| crystal | symmetry | system | functional | remark | result |
|---|---|---|---|---|---|
| I1 O4 P1 Sr2 | No. 14 | - | r²SCAN | - | bulk modulus B 33 GPa |
| Ni2 O9 V4 | No. 9 | - | r2SCAN+rVV10 | - | formation enthalpy -2.31 eV/atom |
| NiVO4 | Cmcm | neutral O vacancy | r2SCAN+U | - | ΔM_tot per vacancy 2 Bohr magnetons |
| ZnBeGe2N4 | Pc | (110) surface | r²SCAN | may be polar | surface energy σ 2.00 J m⁻² |
| ordered Hf0.8Ti0.2C (310) | No. 87 | - | r²SCAN | - | work function φ 4.21 eV |
| ordered Hf0.5Zr0.5O2 | No. 14 | - | r²SCAN | without LO-TO splitting | ω_max(Γ) 790 cm^-1 |
| Ni1 Zn1 Zr4 (111) | No. 97 | NSP calculation | r²SCAN | - | surface energy σ 1.78 J m⁻² |
| In1 Sb2 Se1 (210) | No. 123 | - | r2SCAN+rVV10 | - | surface energy σ 0.42 J m⁻² |
| Be3 Ni5 (221) | No. 65 | - | the study of adsorption in HSE06 (starting from r2SCAN's structures) | - | energy of hydrogen adsorption with the Heyd–Scuseria–Ernzerhof (HSE06) functional -1.01 eV; CH3 adsorption energy (HSE06) 0.05 eV; HSE06 adsorption energy difference E_ads(H) − E_ads(CH3) -1.07 eV |
| O24 Os1 Sn11 | No. 47 | - | r²SCAN | - | bulk modulus B 213 GPa |
| K1 Na1 O7 P2 Zn1 | No. 14 | - | r²SCAN | - | bulk modulus B 41 GPa |
| Mg2Zn | Cmcm | - | r²SCAN | - | net spin moment 0.00 Bohr magnetons per atom |